Simulation summary

Within DFT-r2SCAN, Sc on Hf's site next to W on Hf's site in HfZrO4 in Pc (an ordered alloy, in its lowest form at each charge) (remark: the supercell may bias an open shell's anisotropy; not checked against measurements) is found to have a sensitivity of the defect formation energy to biaxial tensile strain in the (001) plane, charge state -1, electron chemical potential at the VBM of 41 meV/% and a strain coefficient of the formation energy for uniaxial stress along [100], tension positive, charge state q = -1, E_F = VBM of 42 meV/%. Within DD-r2SCAN, calcium at the lanthanum position adjacent to calcium at the lanthanum position in rhombohedral lanthanum aluminate (ground-state configuration in each charge state) (remark: rough, as the host's stress is far from linear; the supercell may bias an open shell's anisotropy; not checked against measurements) is found to have a sensitivity of the defect formation energy to biaxial tensile strain in the (001) plane, charge state +1, electron chemical potential at the VBM of 60 meV/%, a dE_f/dε for uniaxial stress ∥ [100] (ε > 0 in tension, q = +1, E_F = E_VBM, min. over orientations) of -17 meV/% and a max ∂E_form/∂ε for [100] uniaxial stress, tension positive, maximum taken over orientations, charge state q = +1, ε_F = VBM of 56 meV/%.